DFT results

According to PBEsol against the same structure, Tb₃ScS₆ (space group R3) (compare: structure) has an energy in PBEsol above the lower structure in its try's report of 88 meV per atom.
At the PBEsol against the same structure level, cubic Ca₂Si (compare: structure) shows an energy in PBEsol above the lower structure in its try's report of 34 meV per atom.
At the PBEsol against the same structure level, ScPdAs (space group P6̄2m) (compare: structure) shows an energy in PBEsol above the lower structure in its try's report of 13 meV per atom.
At the PBEsol against the same structure level, PdBi2 (space group Pa-3) (compare: structure) shows an energy in PBEsol above the lower structure in its try's report of 60 meV per atom.
At the PBEsol against the same structure level, LaZnSn (space group P6̄m2) (compare: structure) shows an energy in PBEsol above the lower structure in its try's report of 33 meV per atom.